monoclinic hafnia, Se substituting for O, O site, CN = 3 (Hf), d_avg = 2.08 Å, M = 0 μB (q = +6), 1 μB (q = +5), metastable at q = +5 / r2SCAN meta-GGA (remark: it has rearranged away from the named sites; one charge is never the lowest (negative U); an unsure charge correction; such values missed their lab check) / emission FWHM at 0 K for electron capture in charge state +6: 0.47 eV